Simulation summary

compound, space group, system, theory, remark, result
TiNbGaAl, Pmmm, "+2% biaxial strain in the (100) plane, other dimensions held", PBEsol, without LO-TO splitting, highest zone-center phonon frequency 305 cm⁻¹
3R-NbS2, R3m, +0.5% biaxial strain in the (0001) plane, r²SCAN, -, density of states within about 0.2 eV of the Fermi level 0.945 states/eV per atom; mean Fermi velocity 2.131 10⁵ m/s
AlInSSe2, Cc, -, r2SCAN+D3(BJ), -, mean electron effective mass 0.24 electron masses
Ba₂SiF₈, "C2/m, monoclinic", -, r²SCAN, -, lowest optical phonon at the zone centre (negative if imaginary) 54.88 cm⁻¹; mean electronic relative permittivity 2.083; long-wavelength refractive index (mean over directions) 1.443